Simulation summary

DFT-r2SCAN gives Cu$_2$IrNi in P4mm, no. 99 an ω$_p$ of 5.09 eV, a √⟨v_F²⟩ of 4.93 ×10⁵ m/s, a λ × ρ$_0$ of 10.5 ×10⁻¹⁶ Ω m², a lowest Drude plasma frequency of 4.27 eV, a largest principal plasma frequency of 5.45 eV and a ρλ along the most favorable axis of 9.10 ×10⁻¹⁶ Ω m².
r2SCAN+rVV10 gives Y3ScSb4 in P2/c an ω$_p$ of 2.20 eV, a √⟨v_F²⟩ of 6.63 ×10⁵ m/s, a λ × ρ$_0$ of 69.7 ×10⁻¹⁶ Ω m², a lowest Drude plasma frequency of 2.14 eV, a largest principal plasma frequency of 2.31 eV and a ρλ along the most favorable axis of 63.6 ×10⁻¹⁶ Ω m².
DFT-r2SCAN predicts that Ni$_8$Ge$_2$Si in C2/m, no. 12 has an ω$_p$ of 4.06 eV, a √⟨v_F²⟩ of 3.28 ×10⁵ m/s, a λ × ρ$_0$ of 10.5 ×10⁻¹⁶ Ω m², a lowest Drude plasma frequency of 3.56 eV, a largest principal plasma frequency of 4.38 eV and a ρλ along the most favorable axis of 9.22 ×10⁻¹⁶ Ω m².
DFT-r2SCAN gives Cu$_2$TiZr$_3$ in P4/mmm, no. 123 an ω$_p$ of 3.56 eV, a √⟨v_F²⟩ of 2.98 ×10⁵ m/s, a λ × ρ$_0$ of 12.8 ×10⁻¹⁶ Ω m², a lowest Drude plasma frequency of 2.75 eV, a largest principal plasma frequency of 3.90 eV and a ρλ along the most favorable axis of 10.7 ×10⁻¹⁶ Ω m².
DFT-r2SCAN predicts that NiLaSb in I4$_1$md, no. 109 has an ω$_p$ of 1.94 eV, a √⟨v_F²⟩ of 2.52 ×10⁵ m/s, a λ × ρ$_0$ of 35.7 ×10⁻¹⁶ Ω m², a lowest Drude plasma frequency of 1.32 eV, a largest principal plasma frequency of 2.18 eV and a ρλ along the most favorable axis of 27.9 ×10⁻¹⁶ Ω m².
DFT-r2SCAN predicts that BiPtSe in P213 has an ω$_p$ of 3.43 eV, a √⟨v_F²⟩ of 4.68 ×10⁵ m/s and a λ × ρ$_0$ of 21.3 ×10⁻¹⁶ Ω m².
DFT-r2SCAN predicts that La2ScGe2 in P4/mbm has an ω$_p$ of 2.11 eV, a √⟨v_F²⟩ of 3.01 ×10⁵ m/s, a λ × ρ$_0$ of 35.3 ×10⁻¹⁶ Ω m², a lowest Drude plasma frequency of 1.68 eV, a largest principal plasma frequency of 2.30 eV and a ρλ along the most favorable axis of 30.4 ×10⁻¹⁶ Ω m².
DFT-r2SCAN gives Sr2Ir2In in C2/c an ω$_p$ of 2.62 eV, a √⟨v_F²⟩ of 3.47 ×10⁵ m/s, a λ × ρ$_0$ of 28.0 ×10⁻¹⁶ Ω m², a lowest Drude plasma frequency of 2.01 eV, a largest principal plasma frequency of 3.20 eV and a ρλ along the most favorable axis of 20.6 ×10⁻¹⁶ Ω m².